When MnFeCo6 [P4/mmm, no. 123] ((110) biaxial strain, ε = -1.6%) is calculated with DFT-PBEsol (remark: doubtful), the strain perpendicular to the (110) plane is 0.838 %.
When YSiGeNbO8 [I-4m2] is calculated with SevenNet-l3i5 (machine-learned potential), the formation energy is -2.56 eV atom⁻¹.
When Mg2Cd2CaZnSe6 [Cm, no. 8] is calculated with HSE06@PBE, the calculated bandgap is 2.36 eV.
When CoHg3O4 [Cm, no. 8] is calculated with DFT-r2SCAN (remark: doubtful: it includes the strain energy of another functional's geometry), the formation energy is -0.44 eV atom⁻¹.
We ran DFT-PBEsol on wurtzite MgTe [P63mc] and found that its wavenumber of the lowest-lying optical phonon at the Brillouin zone centre (negative if imaginary) is 36.29 1/cm.
When TiWN [P31m, no. 157] (biaxially strained by +2.4% in the (0001) plane, cell otherwise fixed) is calculated with DFT-PBE, the average nearest-neighbor distance ⟨d_NN⟩ is 2.112 Å, the shortest center-to-vertex distance in the W coordination polyhedron is 2.097 Å and the d_max from W to its first coordination shell is 2.141 Å.
We ran PBE+U on HfZrNb2O8 [Pm] (remark: doubtful) and found that its D(E) averaged from about 0.4 eV below to about 0.4 eV above E_F is 0.447 states/eV per atom.
We ran PET-OMAD-S (machine-learned potential) on Cd4SnGeSi2N8 [P1, no. 1] (remark: without LO-TO splitting) and found that its highest-frequency Γ mode without LO–TO splitting is 848 1/cm.
We ran DFT-PBEsol on Al3NPAs [P3m1, no. 156] ((0001) biaxial strain, ε = +1%) and found that its total energy per atom referenced to zero strain is 1.884 meV atom⁻¹ and its mean biaxial stress (tension positive) is 1.796 GPa.
We ran DFT-PBEsol on Li2RhAl [F-43m] (+3.6% uniaxial strain along [110]) and found that its D(E) averaged from about 0.2 eV below to about 0.2 eV above E_F is 0.335 states/eV per atom, its mean Fermi velocity ⟨v_F⟩ is 7.620 10⁵ m/s and its uniaxial tensile stress (negative in compression) is 4.393 GPa.
We ran HSEsol on BaZn2P2 [P-3m1, no. 164] and found that its calculated bandgap is 1.11 eV.
When Pb2HfTiO6 [I4/m, no. 87] ((001) biaxial strain, ε = -0.8%) is calculated with DFT-PBEsol, the V/N is 12.7 Å³/atom.
When HfZrCl8 [P2] (+0.75% shear strain between [100] and [010]) is calculated with SevenNet-0+D3(BJ) (machine-learned potential), the total energy per atom referenced to zero strain is 0.046 meV atom⁻¹ and the τ is 0.074 GPa.
When 2H-CuInO2 [P63/mmc] (+3% uniaxial strain along [0001], other dimensions held) is calculated with DFT-HSE06, the calculated bandgap is 1.46 eV.
When a freestanding sheet of ZrSe2 is calculated with DFT-PBEsol, the ionisation energy is 5.53 eV.
We ran PET-OMat-S (machine-learned potential) on PtAuSn2 [P-3m1] (remark: without LO-TO splitting) and found that its highest-frequency Γ mode without LO–TO splitting is 171 1/cm.
When ZrGe3O8 [C222] (-0.5% biaxial strain in the (001) plane) is calculated with rigid-ion Morse (force field), the V/N is 11.2 Å³/atom.
We ran PET-OMAD-S (machine-learned potential) on Mg2SSe [P3m1, no. 156] (remark: without LO-TO splitting) and found that its highest-frequency Γ mode without LO–TO splitting is 324 1/cm.
We ran DFT-PBEsol on Zr4GeBi7 [Pm, no. 6] and found that its V/N is 25.0 Å³/atom.
When HfMoN2 [P-6m2, no. 187] is calculated with DFT-PBEsol (remark: doubtful: it includes the strain energy of another functional's geometry), the formation energy is -1.23 eV atom⁻¹.
When Cs2PbCdCl6 [P4/mmm] is calculated with PW91 (remark: doubtful: it includes the strain energy of another functional's geometry), the formation energy is -1.55 eV atom⁻¹.
When Ga2B2N3As [Pmm2] is calculated with rVV10, the a-axis lattice constant is 3.102 Å, the cell length b is 7.036 Å, the lattice constant c is 5.429 Å, the ρ_calc is 3.896 g/cm^3, the average nearest-neighbor distance ⟨d_NN⟩ is 1.728 Å and the shortest center-to-vertex distance in the B coordination polyhedron is 1.483 Å.
We ran DFT-r2SCAN on BaCaTi2O6 [Pmm2, no. 25] (uniaxial strain ∥ [010]: +4.5%) and found that its V/N is 12.5 Å³/atom.
When AlIn3P4 [P-43m, no. 215] is calculated with DFT-PBEsol, the V/N is 24.0 Å³/atom.
When Ga2AlSbAs2 [I-4m2, no. 119] is calculated with PET-OMAD-S (machine-learned potential), the isotropic shear modulus μ (Hill approximation) is 33.20 GPa, the Young's modulus (Voigt–Reuss–Hill average) is 83.66 GPa, the elastic stiffness c11 is 108.2 GPa, the elastic stiffness c12 is 23.88 GPa, the elastic stiffness c13 is 43.46 GPa and the elastic stiffness c33 is 84.82 GPa.
We ran DFT-r2SCAN on IrAl3 [R-3m] (remark: doubtful) and found that its mean Fermi velocity ⟨v_F⟩ is 6.729 10⁵ m/s.
When HfSnSi2O8 [I-4m2] (+4.5% shear strain between [100] and [001]) is calculated with HSE06@PBE, the calculated E_g (direct) is 4.397 eV.
When Ni3Cu3Sn2 [Amm2, no. 38] ((001) biaxial strain, ε = +3.6%) is calculated with DFT-PBEsol, the V/N is 13.5 Å³/atom.
We ran DFT-PBE on LiAl5S8 [F-43m, no. 216] and found that its formation energy is -1.13 eV atom⁻¹.
We ran WC on Co2PtNiSi4 [Pm] and found that its D(E) averaged from about 0.2 eV below to about 0.2 eV above E_F is 0.275 states/eV per atom.
When SnSi3C2Ge2 [Cm, no. 8] is calculated with DFT-PBEsol (remark: doubtful: it includes the strain energy of another functional's geometry), the formation energy is 0.19 eV atom⁻¹.
When Sr2HfNbO6 [P4/mmm, no. 123] is calculated with SevenNet-l3i5 (machine-learned potential), the isotropic shear modulus μ (Hill approximation) is 72.81 GPa, the Young's modulus (Voigt–Reuss–Hill average) is 190.5 GPa, the Poisson's ratio ν_H in the Hill approximation is 0.308, the longitudinal acoustic velocity (polycrystalline average) is 6.383 km/s, the transverse sound velocity v_t of the polycrystalline aggregate is 3.362 km/s and the θ_D^el is 464.5 K.